DFT results

At the DFT (LDA) level, Ge3Si3N8 (Imm2) (+3% biaxial strain in the (001) plane) shows a static dielectric constant of 15.2. At the DFT (PBE) level, Pb2ZrHfO6 (Pmm2) (-0.8% uniaxial strain along [001]) shows a calculated smallest direct gap of 2.425 eV. At the DFT (PBEsol) level, Ti3Co3Ge2Si (P-6) (+2% biaxial strain in the (0001) plane) shows a strain normal to the (0001) plane of -2.104 %. At the DFT (PBEsol) level, Sc2AlN3 (Immm) shows a volume of 10.3 Å³ per atom. According to DFT (PBE), Ga2Al2GeO8 (C2/m) (-1.2% uniaxial strain along [001]) has a calculated band gap of 2.86 eV. According to DFT (PBE), MnNi3 (P4/mmm) (remark: doubtful) has a density of states within about 0.4 eV of the Fermi level of 1.381 states/eV per atom. According to DFT (PBE), hcp Rh (-1% uniaxial strain along [0001]) has a lattice constant a of 2.733 Å, a lattice constant c of 4.341 Å, a density of 12.17 g/cm³, a mean distance to the nearest neighbour of 2.683 Å, a shortest distance from Rh to its first shell of neighbours of 2.683 Å and a longest distance from Rh to its first shell of neighbours of 2.733 Å. Experimentally, unstrained Rh (Fm-3m) has a density of 12500 kg/m³ (293 K). According to DFT (PBEsol), PdAg7 (Pmm2) has a volume of 16.4 Å³ per atom. At the SevenNet-0 (machine-learned potential) level, MgZnSe2 (P3m1) shows an elastic constant C44 of 15.77 GPa, a Poisson's ratio (Hill average) of 0.335, a longitudinal speed of sound in a polycrystal of 4.290 km/s, a transverse speed of sound in a polycrystal of 2.138 km/s and an elastic Debye temperature of 243.2 K. According to DFT (LDA), Zn4WO7 (F-43m) (+2% biaxial strain in the (111) plane, other dimensions held) has a calculated smallest direct gap of 2.697 eV. According to rev-vdW-DF2, Sn2SSe (Amm2) has a lattice constant a of 4.194 Å, a lattice constant b of 4.186 Å, a lattice constant c of 11.62 Å, a density of 5.675 g/cm³, a mean distance to the nearest neighbour of 2.671 Å and a shortest distance from Se to its first shell of neighbours of 2.740 Å. According to DFT (r2SCAN), SrCaHf2O6 (P4/mmm) has a lattice constant a of 4.100 Å, a lattice constant c of 8.199 Å, a density of 6.995 g/cm³ and a mean distance to the nearest neighbour of 2.214 Å. According to rev-vdW-DF2, SbBN2 (R3m) has a density of states within about 0.2 eV of the Fermi level of 0.242 states/eV per atom and a mean Fermi velocity of 4.786 10⁵ m/s. According to DFT (r2SCAN), MgZn4O5 (Imm2) (+1.2% uniaxial strain along [010]) (remark: doubtful) has a hole mass (harmonic mean over directions) of 0.721 m_e. At the DFT (LDA) level, Sc4In3N7 (R-3m) (R-3m order with 14% unlike pairs) shows a calculated smallest direct gap of 0.870 eV. At the DFT (r2SCAN) level, CoCu2Sn (P-6m2) (remark: not the ground state; doubtful: the run may have ended in a false, metastable or unconverged electronic or spin state) shows a density of states within about 0.2 eV of the Fermi level of 0.725 states/eV per atom, a mean Fermi velocity of 4.574 10⁵ m/s, a spin polarisation near the Fermi level of -43.59 % and a largest spin moment on one atom of 2.083 μB. According to EAM (force field), CoPdCu (P-3m1) (-1.5% biaxial strain in the (0001) plane) has an energy relative to the unstrained cell of 5.236 meV/atom and a mean in-plane stress, positive in tension of -4.503 GPa. According to DFT (r2SCAN), SnSi3C2Ge2 (Cm) (-0.5% biaxial strain in the (001) plane) has a density of states within about 0.2 eV of the Fermi level of 0.037 states/eV per atom, an energy relative to the unstrained cell of 0.670 meV/atom and a mean in-plane stress, positive in tension of -1.130 GPa. According to DFT (PBE), Pd2GeSi (P2_1/m) (+0.75% uniaxial strain along [010]) has a volume of 15.9 Å³ per atom. According to optB88-vdW, TaWS4 (P-6m2) (-0.8% uniaxial strain along [11-20]) has a density of states within about 0.2 eV of the Fermi level of 0.395 states/eV per atom, an energy relative to the unstrained cell of 0.832 meV/atom and a uniaxial stress, positive in tension of -1.699 GPa. At the DFT (PBEsol) level, Co3Al (P-6m2) shows a volume of 11.1 Å³ per atom. At the MACE-MPA-0 (machine-learned potential) level, Ga2GeSiO7 (Cm) (remark: without LO-TO splitting) shows a highest zone-center phonon frequency of 1001 cm⁻¹. According to DFT (LDA), Ge3Si (R3m) has a lattice constant a of 3.939 Å, a lattice constant c of 19.29 Å, a density of 4.727 g/cm³ and a mean distance to the nearest neighbour of 2.399 Å. According to DFT (PBEsol), CdAlGaS4 (I-4) has a calculated smallest direct gap of 2.363 eV.